Computed values

At the HSE06 level, orthorhombic Nb$_2$O$_5$ (diniobium pentoxide) (Pmmn) shows a calculated E$_{gap}$ of 3.74 eV. As measured, Nb2O5 (orthorhombic, Pbam) has a band gap of 3.5 eV. At the r2SCAN, with independent particles level, Ho2Al2Ge3 (C2/m) shows an imaginary refractive index k of the film at 193 nm of 2.49, a n$_{film}$(193 nm) of 1.05 and a thickness needed to block 193 nm light to OD 3 of 45 nm. According to PBEsol, cubic Co$_{21}$Ge$_2$B$_6$ (Fm-3m) has a crystal density of 8.78 g/cc, a decomposition energy ΔE$_d$ (compound minus competing phases) of -9 meV/atom and a density of states at the Fermi energy of 1.27 per eV per atom. At the r2SCAN level, hexagonal Sc$_2$SbTe (P6$_3$/mmc) shows a shear elastic modulus of 41 GPa and an E of 103 GPa. At the r2SCAN level, orthorhombic Ni$_5$Mn$_2$Ge (Pbam) shows an average interband ε$_2$ from 800 to 2500 nm of 39.7, a ⟨σ$_{abs}$⟩/V over the 700–1350 nm band for a small sphere in H₂O of 4.8 μm² per μm³ and a ⟨σ$_{abs}$⟩/V over the 400–700 nm band for a small sphere in H₂O of 13.7 μm² per μm³. At the r2SCAN+rVV10 level, anti-Ruddlesden-Popper Sr$_4$Sb$_2$O (I4/mmm) shows a crystal density of 4.79 g/cc, a decomposition energy ΔE$_d$ (compound minus competing phases) of -78 meV/atom and a cohesive energy E$_c$ of 4.16 eV per atom. At the HSE06 level, monoclinic CdP$_4$ (cadmium tetraphosphide) (P2$_1$/c) shows a phonon thermal conductivity along a at 300 K from the BTE with HSE06 force constants of 0.62 W/m-K, a lattice thermal conductivity κ$_b$ at 300 K from HSE06 BTE calculations of 1.44 W/m-K, a lattice thermal cond. κ$_{latt}$ ∥ c (T = 300 K, HSE06, Boltzmann eq.) of 1.16 W/m-K, a phonon mean-free-path at a normalised accumulated thermal conductivity of 0.5 at 300 K (Peierls–Boltzmann equation, HSE06) of 2.6 nm, a directionally averaged lattice thermal conductivity κ$_L$ of the isotopically pure crystal at 300 K from the HSE06 phonon BTE of 1.08 W/m-K and a relative contribution of four-phonon processes to the scattering of heat-carrying modes at 300 K, from the Boltzmann transport equation with HSE06 of 24.5 %. At the r2SCAN level, Li2Ti4O9 (P-3c1) shows a r2SCAN electronic dielectric constant of 5.36. At the r2SCAN level, a (111)-oriented orthorhombic UCa$_2$BaN$_4$ surface (Fmm2) shows a γ$_{surf}$ of 0.74 J/m^2. At the r2SCAN+rVV10 level, orthorhombic CdMg$_2$O$_3$ (Immm) shows an average volume per atom of 10.6 Å3/atom. At the r2SCAN level, hexagonal ScYB$_4$ (P6/mmm) shows a ΔE$_f$ of -0.75 eV per atom. According to r2SCAN, the (100) surface of rock-salt ScS (Fm-3m) has a γ$_{surf}$ of 0.59 J/m^2. According to r2SCAN+rVV10, rhombohedral BiSb$_3$Te$_3$ (R-3m) has a phonon MFP at 50% of cumulative κ$_L$ at 300 K from the Boltzmann transport equation with r2SCAN of 12.5 nm, a r2SCAN BTE 4ph share of heat-carrying phonon scattering at T = 300 K of 11.2 % and a gain in phonon thermal conductivity at 300 K on removing isotope scattering (r2SCAN with a dispersion correction) of 0.6 %. At the r2SCAN+rVV10 level, monoclinic In$_6$Se$_7$ (P2$_1$/m) shows a bulk modulus K of 42 GPa. According to r2SCAN, monoclinic GaY$_3$Te$_2$ (C2/m) has a crystal density of 5.72 g/cc, a decomposition energy ΔE$_d$ (compound minus competing phases) of 13 meV/atom, a cohesive energy E$_c$ of 4.62 eV per atom and a density of states at the Fermi energy of 0.22 per eV per atom. According to r2SCAN, a (113)-oriented tetragonal Ir$_2$LaGe$_2$ surface (P4/nmm) has a γ$_{surf}$ of 1.47 J/m^2. According to r2SCAN, with independent particles, tetragonal TcYSi (P4/nmm) has an imaginary refractive index k of the film at 365 nm of 2.52 and a n$_{film}$(365 nm) of 2.38. At the r2SCAN+rVV10 level, hexagonal Hf$_5$Ge$_3$ (P6$_3$/mcm) shows a ΔE$_f$ of -0.77 eV per atom. According to r2SCAN, cubic HfSr$_6$Se$_8$ (Fm-3m) has an average volume per atom of 31.6 Å3/atom. At the HSE06 level, cubic ordered ZnSe$_{0.25}$S$_{0.75}$ (P-43m) shows a calculated min. direct gap of 3.08 eV. According to r2SCAN, a (212)-oriented tetragonal Al$_2$Hf$_3$ surface (P4$_2$/mnm) has a γ$_{surf}$ of 2.01 J/m^2. According to HSE06, PN2H (P212121) has a calculated min. direct gap of 6.20 eV. According to r2SCAN, Mg3TeSe2 (C2/c) has an average volume per atom of 22.5 Å3/atom. According to r2SCAN+rVV10, triclinic Li$_2$Cr$_2$P$_3$O$_{12}$ (P-1) has a ΔE$_f$ of -2.44 eV per atom.